{"compound": "TiBr4 adsorbed on bare Ir(111)", "system": "coverage 0.98 per nm², intact", "method": "rev-vdW-DF2", "shortest adsorbate–surface Ti–Ir distance [Å]": 2.37}
{"compound": "TiCl4 adsorbed on bare IrO2(110)", "system": "coverage 0.83 per nm², intact", "method": "vdW-DF2", "remark": "partly dissociated, with a bond stretched by over 18%; the thin slab distorts; at best metastable, as a reacted form is lower in r2SCAN+rVV10", "shortest adsorbate–surface Ti–Ir distance [Å]": 2.56}